| formula | symmetry | method | bulk elastic modulus [GPa] |
|---|---|---|---|
| Co3IrPt8 | C2/m | r²SCAN | 252 |